According to HSE06 hybrid DFT, Na on the Rb site (Na_Rb) in CN5O2Rb in P1, #1 (site fraction 1/4) has a calculated largest energy gap near the Fermi level of 4.119 eV and a calculated gap between the highest occupied and lowest unoccupied levels of 4.119 eV. At the HSE06 hybrid DFT level, Cd2S5SeZn4 in Pm, #6 shows a calculated largest energy gap near the Fermi level of 2.557 eV and a calculated gap between the highest occupied and lowest unoccupied levels of 2.557 eV.